First-principles data

Formula  Symmetry  Case  Functional  Remark  Result
CaLaAuZn  F-43m  (110) surface, 5.2 Å film  r2SCAN  -  average nearest-neighbor distance ⟨d_NN⟩ 2.967 angstrom; z_max − z_min of the slab's atomic positions 3.036 angstrom; shortest interatomic distance d_min 2.930 angstrom
CaPd₂InGa  -  (100) thin film, approximately 9 Å thick, indexed in the ordered unit cell, with Si on the outermost Ga sites  PBEsol  -  average nearest-neighbor distance ⟨d_NN⟩ 2.574 angstrom; thickness between the outermost atoms 6.819 angstrom; d_NN between a substituted site and the rest of the film 2.335 angstrom
Pb2CdSnTe4  P4mm  (110) surface, 12.6 Å film  r2SCAN  -  average nearest-neighbor distance ⟨d_NN⟩ 2.994 angstrom; z_max − z_min of the slab's atomic positions 9.907 angstrom; shortest interatomic distance d_min 2.882 angstrom
orthorhombic La₂Ni₂Ga  Cmmm  (100) facet, t_film = 3.9 Å  r2SCAN  -  average nearest-neighbor distance ⟨d_NN⟩ 2.416 angstrom; z_max − z_min of the slab's atomic positions 2.914 angstrom; shortest interatomic distance d_min 2.325 angstrom
arsenopyrite-type RhP₂  P2₁/c  (100) facet, t_film = 10.6 Å  r2SCAN  -  average nearest-neighbor distance ⟨d_NN⟩ 2.221 angstrom; z_max − z_min of the slab's atomic positions 8.684 angstrom; shortest interatomic distance d_min 2.168 angstrom
tetragonal CaRhBi₂  P4/nmm  (100) facet, t_film = 6.8 Å  r2SCAN  -  average nearest-neighbor distance ⟨d_NN⟩ 2.892 angstrom; z_max − z_min of the slab's atomic positions 4.851 angstrom; shortest interatomic distance d_min 2.641 angstrom
V₂Al₃  -  (100) thin film, ~9 Å thick ({310} of the parent cubic lattice), outermost Al replaced by Ga  PBEsol  -  average nearest-neighbor distance ⟨d_NN⟩ 2.529 angstrom; thickness between the outermost atoms 7.603 angstrom; d_NN between a substituted site and the rest of the film 2.516 angstrom
CrIr5  P-62m  (10-10) surface, 8.1 Å film  PBEsol  -  average nearest-neighbor distance ⟨d_NN⟩ 2.556 angstrom; z_max − z_min of the slab's atomic positions 6.516 angstrom; shortest interatomic distance d_min 2.539 angstrom
rhombohedral ordered Ga₀.₅Al₀.₅Bi  R3m  (112̄0) facet, t_film = 11.2 Å  r2SCAN  -  average nearest-neighbor distance ⟨d_NN⟩ 2.740 angstrom; z_max − z_min of the slab's atomic positions 9.570 angstrom; shortest interatomic distance d_min 2.717 angstrom
orthorhombic La₂In  Pnma  (010) facet, t_film = 5.5 Å  r2SCAN  -  average nearest-neighbor distance ⟨d_NN⟩ 3.360 angstrom; z_max − z_min of the slab's atomic positions 3.404 angstrom; shortest interatomic distance d_min 3.328 angstrom
trigonal RuIr₂Co₂  P3̄m1  (101̄0) facet, t_film = 4.6 Å  PBEsol  -  average nearest-neighbor distance ⟨d_NN⟩ 2.406 angstrom; z_max − z_min of the slab's atomic positions 3.447 angstrom; shortest interatomic distance d_min 2.284 angstrom
monoclinic Sn₅BiSe₆  C2/m  (010) facet, t_film = 18.6 Å  r2SCAN  -  average nearest-neighbor distance ⟨d_NN⟩ 2.859 angstrom; z_max − z_min of the slab's atomic positions 17.00 angstrom; shortest interatomic distance d_min 2.805 angstrom
V2MoB4  Immm  (100) surface, 4.5 Å film  r2SCAN  -  average nearest-neighbor distance ⟨d_NN⟩ 1.957 angstrom; z_max − z_min of the slab's atomic positions 3.046 angstrom; shortest interatomic distance d_min 1.729 angstrom
rhombohedral NdOF  R3̄m  (0001) facet, t_film = 19.5 Å  PBEsol  -  average nearest-neighbor distance ⟨d_NN⟩ 2.374 angstrom; z_max − z_min of the slab's atomic positions 17.68 angstrom; shortest interatomic distance d_min 2.316 angstrom
monoclinic Bi₂InS₄I  C2/m  (010) facet, t_film = 7.9 Å  HSE06  -  average nearest-neighbor distance ⟨d_NN⟩ 2.574 angstrom; z_max − z_min of the slab's atomic positions 7.110 angstrom; shortest interatomic distance d_min 2.417 angstrom
hexagonal Hf₂GaN  P6₃/mmc  (101̄0) facet, t_film = 11.0 Å  r2SCAN  -  average nearest-neighbor distance ⟨d_NN⟩ 2.352 angstrom; z_max − z_min of the slab's atomic positions 9.738 angstrom; shortest interatomic distance d_min 2.174 angstrom
D022 TaNi₃  -  (100) facet, t_film = 5.4 Å  r2SCAN  -  average nearest-neighbor distance ⟨d_NN⟩ 2.482 angstrom; z_max − z_min of the slab's atomic positions 3.559 angstrom; shortest interatomic distance d_min 2.457 angstrom
hexagonal Ca₃Au₂AgIn₃  P6̄2m  (101̄0) facet, t_film = 20.5 Å  r2SCAN  -  average nearest-neighbor distance ⟨d_NN⟩ 2.942 angstrom; z_max − z_min of the slab's atomic positions 19.11 angstrom; shortest interatomic distance d_min 2.856 angstrom
cubic MnNi₂Zn  Fm3̄m  (110) facet, t_film = 6.0 Å  r2SCAN  -  average nearest-neighbor distance ⟨d_NN⟩ 2.440 angstrom; z_max − z_min of the slab's atomic positions 4.175 angstrom; shortest interatomic distance d_min 2.378 angstrom
monoclinic LaHfNbN₃  P2₁/m  (100) facet, t_film = 11.1 Å  r2SCAN  -  average nearest-neighbor distance ⟨d_NN⟩ 2.195 angstrom; z_max − z_min of the slab's atomic positions 9.748 angstrom; shortest interatomic distance d_min 2.079 angstrom
YFe4Sn6  -  (001) film, about 9 Å thick (on the ordered crystal's own axes), with Si for the outermost Sn  PBEsol  -  average nearest-neighbor distance ⟨d_NN⟩ 2.481 angstrom; thickness between the outermost atoms 8.391 angstrom; d_NN between a substituted site and the rest of the film 2.347 angstrom
cubic TiVFeCo  F4̄3m  (110) facet, t_film = 4.1 Å  r2SCAN  doubtful  average nearest-neighbor distance ⟨d_NN⟩ 2.388 angstrom; z_max − z_min of the slab's atomic positions 2.368 angstrom; shortest interatomic distance d_min 2.380 angstrom
Ti3Ag  P4/nmm  (100) surface, 5.7 Å film  r2SCAN  -  average nearest-neighbor distance ⟨d_NN⟩ 2.735 angstrom; z_max − z_min of the slab's atomic positions 5.443 angstrom; shortest interatomic distance d_min 2.666 angstrom
tetragonal Mg₂Y₃Sc  P4/mmm  (101) facet, t_film = 10.4 Å  r2SCAN  -  average nearest-neighbor distance ⟨d_NN⟩ 3.273 angstrom; z_max − z_min of the slab's atomic positions 9.339 angstrom; shortest interatomic distance d_min 3.200 angstrom
LaIrAl2  Cmcm  (110) surface, 7.8 Å film  r2SCAN  -  average nearest-neighbor distance ⟨d_NN⟩ 2.593 angstrom; z_max − z_min of the slab's atomic positions 6.104 angstrom; shortest interatomic distance d_min 2.489 angstrom
KTe  P63/mmc  (11-20) surface, 13.9 Å film  HSE06  -  average nearest-neighbor distance ⟨d_NN⟩ 3.143 angstrom; z_max − z_min of the slab's atomic positions 11.09 angstrom; shortest interatomic distance d_min 2.790 angstrom
orthorhombic Mn₂Fe₃Al₃  Immm  (010) facet, t_film = 3.9 Å  PBEsol  doubtful  average nearest-neighbor distance ⟨d_NN⟩ 2.398 angstrom; z_max − z_min of the slab's atomic positions 3.119 angstrom; shortest interatomic distance d_min 2.167 angstrom
tetragonal UOSe  P4/nmm  (100) facet, t_film = 5.7 Å  PBEsol  -  average nearest-neighbor distance ⟨d_NN⟩ 2.421 angstrom; z_max − z_min of the slab's atomic positions 5.132 angstrom; shortest interatomic distance d_min 2.112 angstrom
full-Heusler MnCo₂Al  -  (110) facet, t_film = 4.0 Å  PBEsol  -  average nearest-neighbor distance ⟨d_NN⟩ 2.345 angstrom; z_max − z_min of the slab's atomic positions 2.321 angstrom; shortest interatomic distance d_min 2.311 angstrom
monoclinic ZrSnSe₄  P2₁/m  2D sheet, 1-layer-thick film  HSE06+D3  -  average nearest-neighbor distance ⟨d_NN⟩ 2.662 angstrom; thickness between the outermost atoms 3.356 angstrom; unit cell dimension a 3.791 angstrom; lattice constant b 13.23 angstrom
hexagonal Zr₂AgZn₆  P6/mmm  (112̄0) facet, t_film = 7.6 Å  r2SCAN  -  average nearest-neighbor distance ⟨d_NN⟩ 2.631 angstrom; z_max − z_min of the slab's atomic positions 6.332 angstrom; shortest interatomic distance d_min 2.462 angstrom
monoclinic Ca₃Al₂Ge₄  C2/m  (110) facet, t_film = 11.5 Å  r2SCAN  -  average nearest-neighbor distance ⟨d_NN⟩ 2.682 angstrom; z_max − z_min of the slab's atomic positions 10.46 angstrom; shortest interatomic distance d_min 2.476 angstrom